With r²SCAN shifted to the HSE06 gap with spin–orbit coupling, we obtain for hexagonal W₃MoSe₄S₄ in P6̄m2 a refractive index at long wavelengths of 3.47, an electronic permittivity of 12.1, a refractive index at 589 nm of 4.23, a birefringence at long wavelengths of 0.737, a birefringence at 589 nm of 1.356 and an onset of direct absorption at 1 per μm of 1.71 eV.
With r²SCAN+U shifted to the HSE06 gap, we obtain for orthorhombic SrMnO₂I in Cmcm a refractive index at long wavelengths of 1.96, an electronic permittivity of 3.84, a refractive index at 589 nm of 2.01, a birefringence at long wavelengths of 0.147, a birefringence at 589 nm of 0.162 and a Abbe number of 25.
With r²SCAN shifted to the HSE06 gap, we obtain for orthorhombic LiCN in Pnma a refractive index at long wavelengths of 1.45, an electronic permittivity of 2.10, a refractive index at 589 nm of 1.46, a birefringence at long wavelengths of 0.113, a birefringence at 589 nm of 0.119 and a Abbe number of 50.
Calculations on monoclinic AuPCl₄ in P2₁/c with r²SCAN+rVV10 shifted to the HSE06 gap yield a refractive index at long wavelengths of 2.02, an electronic permittivity of 4.09, a refractive index at 589 nm of 2.12, a birefringence at long wavelengths of 0.137, a birefringence at 589 nm of 0.240 and a Abbe number of 11.
Calculations on monoclinic KMgInAs₂ in C2/m with r²SCAN+rVV10 shifted to the HSE06 gap yield a refractive index at long wavelengths of 2.79, an electronic permittivity of 7.80, a refractive index at 589 nm of 3.16, a birefringence at long wavelengths of 0.287, a birefringence at 589 nm of 0.409 and an onset of direct absorption at 1 per μm of 1.36 eV.
Calculations on monoclinic LiUCl₅ in C2/c with r²SCAN+U shifted to the HSE06 gap yield a refractive index at long wavelengths of 1.68, an electronic permittivity of 2.83, a refractive index at 589 nm of 1.71, a birefringence at long wavelengths of 0.036, a birefringence at 589 nm of 0.038 and a Abbe number of 31.
Calculations on monoclinic Tl₃YI₆ in C2 with r²SCAN+rVV10 shifted to the HSE06 gap yield a refractive index at long wavelengths of 2.20, an electronic permittivity of 4.84, a refractive index at 589 nm of 2.33, a birefringence at long wavelengths of 0.098, a birefringence at 589 nm of 0.127 and a Abbe number of 12.
With r²SCAN shifted to the HSE06 gap, we obtain for monoclinic NbVO₅ in P2₁/c a refractive index at long wavelengths of 2.12, an electronic permittivity of 4.50, a refractive index at 589 nm of 2.23, a birefringence at long wavelengths of 0.018, a birefringence at 589 nm of 0.016 and a Abbe number of 14.